Computed values

DFT (r2SCAN) predicts that an Ir dopant on an Al site in InAlP₂ in P4̄m2 (remark: the spin is unsure) has an unpaired electron number in the q = +2 state of 0.0. DFT (r2SCAN) predicts that a Mg dopant on a Sn site in ordered inverse spinel zinc orthostannate in P4₁22 has an unpaired electron number in the q = 0 state of 0.0, an unpaired electron number in the q = -1 state of 1, an unpaired electron number in the q = -2 state of 0.0 and a local magnetic moment on the Mg atom in charge state -1, within its PAW sphere of 0.00 μ_B. DFT (r2SCAN) predicts that a Ge dopant on a Se site in Zn₄SeS₃ in P4̄3m (ordered alloy) (remark: the spin is unsure) has an unpaired electron number in the q = +1 state of 3, an unpaired electron number in the q = 0 state of 2, an unpaired electron number in the q = -1 state of 1 and an unpaired electron number in the q = -2 state of 0.0. r2SCAN+rVV10 gives La on Zn's site in MgZnSe2 in P-4m2 (an ordered alloy) an unpaired electron number in the q = +1 state of 0.0 and an unpaired electron number in the q = 0 state of 1. DFT (r2SCAN) predicts that an Au dopant on an Al site in GaAl₃P₄ in P4̄3m (ordered alloy) (remark: the spin is unsure) has an unpaired electron number in the q = +1 state of 3, an unpaired electron number in the q = -1 state of 1, an unpaired electron number in the q = -2 state of 0.0, a local magnetic moment on the Au atom in charge state +1, within its PAW sphere of 0.45 μ_B and a local magnetic moment on the Au atom in charge state -1, within its PAW sphere of 0.20 μ_B. DFT (r2SCAN) predicts that C on O's site in beta-Ga2O3 in C2/m (on the 4i site with 3 Ga neighbours at a mean 1.87 Å) has an unpaired electron number in the q = +6 state of 0.0. r2SCAN+rVV10 gives a Pb dopant on a Cd site in wurtzite cadmium selenide an unpaired electron number in the q = +2 state of 0.0, an unpaired electron number in the q = +1 state of 1, an unpaired electron number in the q = 0 state of 0.0 and a local magnetic moment on the Pb atom in charge state +1, within its PAW sphere of 0.10 μ_B. DFT (r2SCAN) gives a Re dopant on a B site in zinc-blende boron phosphide in F4̄3m (remark: the spin is unsure) an unpaired electron number in the q = +1 state of 1, an unpaired electron number in the q = 0 state of 0.0 and a local magnetic moment on the Re atom in charge state +1, within its PAW sphere of 0.74 μ_B. DFT (r2SCAN) gives a B dopant on a Zn site in cubic zinc sulfide an unpaired electron number in the q = +1 state of 0.0, an unpaired electron number in the q = 0 state of 1 and an unpaired electron number in the q = -1 state of 0.0. r2SCAN+rVV10 gives interstitial Al in zinc-blende CdTe in F-43m (remark: the spin is unsure; a lower state may be missing; the guest may have taken a host atom's site) an unpaired electron number in the q = +2 state of 1, an unpaired electron number in the q = +1 state of 0.0 and a local magnetic moment on the Al atom in charge state +2, within its PAW sphere of 0.01 μ_B. r2SCAN+rVV10 gives vanadium (V, which isn't a vacancy) on Cd's site in wurtzite CdS in P63mc an unpaired electron number in the q = +2 state of 1, an unpaired electron number in the q = +1 state of 2, an unpaired electron number in the q = 0 state of 3, a local magnetic moment on the V atom in charge state +2, within its PAW sphere of 1.07 μ_B, a local magnetic moment on the V atom in charge state +1, within its PAW sphere of 1.84 μ_B and a local magnetic moment on the V atom in charge state 0, within its PAW sphere of 2.46 μ_B. DFT (r2SCAN) gives a C dopant on a Mg site in rutile magnesium fluoride (remark: the spin is unsure) an unpaired electron number in the q = +2 state of 0.0, an unpaired electron number in the q = +1 state of 1, an unpaired electron number in the q = 0 state of 0.0, an unpaired electron number in the q = -1 state of 1, an unpaired electron number in the q = -2 state of 2 and a local magnetic moment on the C atom in charge state +1, within its PAW sphere of 0.52 μ_B. DFT (r2SCAN) gives a Pt dopant on a Sc site in ScAl₇N₈ in Cm (ordered alloy) (remark: the spin is unsure) an unpaired electron number in the q = -3 state of 0.0, a local magnetic moment on the Pt atom in charge state +2, within its PAW sphere of 0.41 μ_B, a local magnetic moment on the Pt atom in charge state +1, within its PAW sphere of 0.85 μ_B, a local magnetic moment on the Pt atom in charge state 0, within its PAW sphere of 1.37 μ_B, a local magnetic moment on the Pt atom in charge state -1, within its PAW sphere of 0.93 μ_B and a local magnetic moment on the Pt atom in charge state -2, within its PAW sphere of 0.48 μ_B. DFT (r2SCAN) predicts that a Mn dopant on an Al site in YAl₃N₄ in Cm (ordered compound, not a random alloy, Wyckoff site 2a, 4 × N at d_avg = 1.95 Å) has an unpaired electron number in the q = +3 state of 1, an unpaired electron number in the q = +1 state of 3, an unpaired electron number in the q = 0 state of 4, an unpaired electron number in the q = -1 state of 5, a local magnetic moment on the Mn atom in charge state +3, within its PAW sphere of 1.13 μ_B and a local magnetic moment on the Mn atom in charge state +1, within its PAW sphere of 2.93 μ_B. DFT (r2SCAN) predicts that a Ni dopant on a Si site in zircon-type ZrSiO₄ has an unpaired electron number in the q = -1 state of 3, an unpaired electron number in the q = -2 state of 2, an unpaired electron number in the q = -3 state of 1, a local magnetic moment on the Ni atom in charge state -1, within its PAW sphere of 1.95 μ_B, a local magnetic moment on the Ni atom in charge state -2, within its PAW sphere of 1.61 μ_B and a local magnetic moment on the Ni atom in charge state -3, within its PAW sphere of 0.96 μ_B. DFT (r2SCAN) gives an Au interstitial in HZO in Cmmm (remark: the spin is unsure; a lower state may be missing) an unpaired electron number in the q = +5 state of 0.0, an unpaired electron number in the q = +4 state of 1, an unpaired electron number in the q = +3 state of 0.0, an unpaired electron number in the q = +1 state of 0.0, an unpaired electron number in the q = -1 state of 0.0 and a local magnetic moment on the Au atom in charge state +4, within its PAW sphere of 0.33 μ_B. r2SCAN+rVV10 gives vanadium (V, which isn't a vacancy) on Bi's site in rhombohedral Bi2Se3 in R-3m an unpaired electron number in the q = +1 state of 1, an unpaired electron number in the q = 0 state of 2, an unpaired electron number in the q = -1 state of 3, a local magnetic moment on the V atom in charge state +1, within its PAW sphere of 1.51 μ_B, a local magnetic moment on the V atom in charge state 0, within its PAW sphere of 1.96 μ_B and a local magnetic moment on the V atom in charge state -1, within its PAW sphere of 2.56 μ_B. DFT (r2SCAN) gives Ba on Y's site in YAG (Y3Al5O12) in Ia-3d an unpaired electron number in the q = 0 state of 1 and an unpaired electron number in the q = -1 state of 0.0. DFT (r2SCAN) gives a N interstitial in cubic lanthanum oxide in Ia3̄ (remark: the spin is unsure; a lower state may be missing) an unpaired electron number in the q = +3 state of 0.0, an unpaired electron number in the q = +2 state of 1, an unpaired electron number in the q = 0 state of 1, an unpaired electron number in the q = -1 state of 0.0, an unpaired electron number in the q = -3 state of 0.0 and a local magnetic moment on the N atom in charge state +2, within its PAW sphere of 0.43 μ_B. DFT (r2SCAN) gives Ti on Ge's site in diamond-cubic Ge in Fd-3m an unpaired electron number in the q = 0 state of 0.0, an unpaired electron number in the q = -1 state of 1 and a local magnetic moment on the Ti atom in charge state -1, within its PAW sphere of 0.80 μ_B. r2SCAN+rVV10 gives a Nb dopant on a Ga site in gallium antimonide-I (remark: the spin is unsure) an unpaired electron number in the q = 0 state of 2 and a local magnetic moment on the Nb atom in charge state 0, within its PAW sphere of 1.37 μ_B. DFT (r2SCAN) gives a Nb dopant on a B site in Al₇BN₈ in Cm (ordered alloy) (remark: the spin is unsure) an unpaired electron number in the q = +2 state of 0.0, an unpaired electron number in the q = +1 state of 1, an unpaired electron number in the q = 0 state of 2, an unpaired electron number in the q = -1 state of 3, a local magnetic moment on the Nb atom in charge state +1, within its PAW sphere of 0.71 μ_B and a local magnetic moment on the Nb atom in charge state 0, within its PAW sphere of 1.36 μ_B. DFT (r2SCAN) gives an Ir dopant on a Mg site in MgZn₃Se₄ in P4̄3m (ordered alloy) (remark: the spin is unsure) an unpaired electron number in the q = +3 state of 0.0, an unpaired electron number in the q = +2 state of 1, an unpaired electron number in the q = +1 state of 2, an unpaired electron number in the q = 0 state of 3, an unpaired electron number in the q = -1 state of 2 and a local magnetic moment on the Ir atom in charge state +2, within its PAW sphere of 0.51 μ_B. DFT (r2SCAN) gives Ni on Zr's site in Pb2ZrTiO6 in R3m (remark: a lower state may be missing) an unpaired electron number in the q = +6 state of 0.0 and an unpaired electron number in the q = +5 state of 1.